Formula & Space group & System & Functional & Remark & Result \\
\hline
tetragonal NiPtAl$_4$ & P4/mmm & - & HISS & - & volume per atom 15.9 Å³ per atom \\
orthorhombic LaCoRh & Imma & - & GGA-PBEsol & not the ground state; without LO-TO splitting & top zone-centre optical mode 242 cm^-1 \\
rhombohedral ZnCd$_4$S$_2$Te$_3$ & R3m & - & HSE & - & theoretical E$_{gap}$ 0.95 eV \\
rhombohedral CsOsF$_6$ (cesium hexafluoroosmate(V)) & R-3 & +1.5% uniaxial strain parallel to [1-100] & r²SCAN+D3(BJ)-ATM & - & maximum local spin moment 1.674 Bohr magnetons; energy relative to the unstrained structure 0.347 meV per atom; tension-positive uniaxial stress 0.417 GPa \\
rhombohedral Pb$_3$Si$_2$ & R-3m & in the Sn$_3$Si$_2$ lattice & PET-OMat-S (machine-learned potential) & without LO-TO splitting & top zone-centre optical mode 463 cm^-1 \\
B1 hafnium carbide & - & +1% uniaxial strain parallel to [110] & HSE & - & theoretical E$_{gap}$ 0.00 eV \\
rhombohedral Ga$_2$SeS & R3m & -0.5% uniaxial strain parallel to [1-100] & HSE06+D3(BJ) & - & theoretical E$_{gap}$ 1.84 eV \\
LiAg2Si & Fm-3m & - & HISS & - & volume per atom 15.3 Å³ per atom \\
tetragonal CsAgTe & P4/nmm & - & r²SCAN & - & formation energy from the elements -0.74 eV per atom \\
tetragonal Cs$_2$SbOF$_5$ & I4mm & in the Cs$_2$BiOF$_5$ lattice & GW (G₀W₀@r²SCAN) & - & theoretical E$_{gap}$ 6.88 eV \\
monoclinic V$_3$Zn$_6$Al$_2$Ga & C2/m & - & r²SCAN & - & lowest zone-centre optic mode frequency (negative when imaginary) 122.5 cm^-1 \\
orthorhombic TaB (tantalum monoboride) & Cmcm & - & CHGNet 0.3.0 (machine-learned potential) & without LO-TO splitting & top zone-centre optical mode 336 cm^-1 \\
rhombohedral Sr$_2$SeTe & R-3m & - & HSE & - & theoretical direct gap E$_g$,dir 3.170 eV \\
AgCuSc2Se4 & I-42m & - & GW (G₀W₀@HSE06) & - & theoretical E$_{gap}$ 2.59 eV \\
orthorhombic CdBeSSe & Pmn2$_1$ & - & DFT-LDA & doubtful: it includes the strain energy of another functional's geometry & formation energy from the elements -0.74 eV per atom \\
tetragonal KAgC$_2$ & P4/mmm & - & r²SCAN & - & volume per atom 23.9 Å³ per atom \\
Y6In2GaP3 & C2/m & +0.5% biaxial strain in the (010) plane & HSE & - & volume per atom 25.9 Å³ per atom \\
cubic Ba$_3$BiO & Pm-3m & - & rMS-RPBEl & - & density of states N(E) averaged over approximately E$_F$ ± 0.2 eV 0.542 states/eV per atom \\
TiIr4Al3 & I4/mmm & - & HSE & doubtful: it relaxed to a cell whose proportions differ from the given one's by over 8% & theoretical E$_{gap}$ 0.00 eV \\
Sn4GeTe5 & I4 & +1.12% shear strain between [100] and [001] & r²SCAN & - & theoretical direct gap E$_g$,dir 0.336 eV \\
orthorhombic YCoIn$_2$ & Cmcm & - & GGA-PBEsol & - & bulk modulus B$_0$ 93 GPa \\
orthorhombic Ag$_8$CuNi & Cmmm & (001) in-plane biaxial strain of +1.5% & r²SCAN & - & density of states N(E) averaged over approximately E$_F$ ± 0.2 eV 0.294 states/eV per atom; energy relative to the unstrained structure 2.088 meV per atom; half-trace of the in-plane stress tensor (compression negative) 1.336 GPa \\
tetragonal NiAg$_2$In & I4/mmm & - & HISS & - & lowest zone-centre optic mode frequency (negative when imaginary) 80.00 cm^-1 \\
tetragonal La$_2$W$_4$PbSiGe$_2$C$_2$ & I4mm & - & HSE & - & volume per atom 17.4 Å³ per atom \\
trigonal YScInN$_3$ & P3m1 & (10-10) in-plane biaxial strain of -1.5% & r²SCAN & - & lowest zone-centre optic mode frequency (negative when imaginary) 109.1 cm^-1; orientation-averaged phonon thermal conductivity at 300 K 12.01 W m⁻¹ K⁻¹; basal-plane (⊥ c) lattice thermal conductivity at T = 300 K 13.27 W m⁻¹ K⁻¹; c-axis lattice thermal conductivity at 300 K 9.502 W m⁻¹ K⁻¹; isotropic average of the lattice thermal conductivity tensor at 300 K in the absence of isotopic disorder 12.02 W m⁻¹ K⁻¹ \\
Rb3MoO3F3 & R3 & - & HSE & - & volume per atom 19.4 Å³ per atom \\
tetragonal Rb$_2$NaAuO & P4/mmm & - & WC & - & conduction-band effective mass 0.35 m₀ \\
tetragonal ZnIn$_2$SnN$_4$ & I-4 & - & AM05 & doubtful: it includes the strain energy of another functional's geometry & formation energy from the elements 0.04 eV per atom \\
Lu2Se3 & P-3m1 & - & HSE12 & - & theoretical E$_{gap}$ 3.00 eV \\
tetragonal Sr$_2$PtH$_4$ & I4/mmm & - & vdW-DF3-opt1 & - & theoretical E$_{gap}$ 1.16 eV \\
monoclinic SrTiNb$_2$O$_8$ & C2/m & - & r²SCAN & - & volume per atom 15.6 Å³ per atom \\
orthorhombic Rb$_2$Li$_2$CaZnSe$_4$ & C222 & +2.25% shear deformation between [010] and [001] & PBE0 & - & theoretical direct gap E$_g$,dir 3.990 eV \\